Calculated properties

Calculations on orthorhombic Cu2CdGeSe4 with r2SCAN yield an enthalpy of formation of -0.41 eV/atom. With BLYP, we obtain for a Hf-on-Pu substitution in hexagonal PuH3 (P63/mmc, No. 194) (1-in-6 replacement) (remark: not the ground state) an average DOS within approximately ±0.4 eV of the Fermi level of 0.902 states/eV per atom, a near-EF spin polarization of 91.61 %, a net spin magnetization integrated over the cell of 25.35 μB and a largest local magnetic moment (spin contribution) of 5.013 μB. With r2SCAN+D3(BJ), we obtain for a sheet of TiTe2 (P63mc) (3 layers) an average DOS within approximately ±0.2 eV of the Fermi level of 0.416 states/eV per atom. With BEEF-vdW, we obtain for a Zr-on-Hf substitution in cubic Hf2FeIr (Fm-3m, No. 225) (1-in-16 replacement) (remark: doubtful: it includes the strain energy of another functional's geometry) a substitution energy E_sub of 0.21 eV. Calculations on Ca2MgAu (P4/mmm) with sX-LDA yield a computed bandgap of 0.00 eV. Calculations on a monoclinic Au4GeBi2(110) slab (P21/m, No. 11) (d_slab = 9.0 Å) with mTASK yield a work function of 3.77 eV. Calculations on a tetragonal NiAg2Cu4(100) slab (I4mm, No. 107) (d_slab = 5.5 Å) with MACE-MPA-0 (machine-learned potential) (remark: doubtful: the cells may differ in a second way, such as a distortion that only some of them made, so their differences needn't come from the stated change) yield a surface formation energy of 1.23 J m-2. Calculations on a Sb-on-P substitution in triclinic MgP2H10O10 (P-1, No. 2) (1-in-4 replacement) with HSE06+D3 yield a lattice parameter a of 5.171 Å, a cell parameter along the b axis of 6.847 Å, a c-axis lattice parameter of 7.042 Å, an average distance from the impurity site to the 3 nearest atoms of 1.884 Å and a change in average atomic volume of 6.353 %. Calculations on an In-on-Hg substitution in a sheet of HgPF6Br (doped with 25% indium) with PBEsol yield a thickness between the outermost atoms of 4.642 Å, an average distance from the impurity site to the 6 nearest atoms of 2.312 Å and a change in the in-plane area per atom of 1.866 %. With PBEsol, we obtain for a tetragonal PrCo2B2(101) slab (I4/mmm, No. 139) (d_slab = 13.2 Å) a surface formation energy of 2.64 J m-2. With TASK, we obtain for an orthorhombic LiO3(010) slab (Imm2, No. 44) (d_slab = 12.4 Å) an average DOS within approximately ±0.2 eV of the Fermi level of 0.196 states/eV per atom. With r2SCAN, we obtain for Re substituting for Cu in CuCNS (P63mc) (1 in 8) a substitution energy E_sub of 3.95 eV.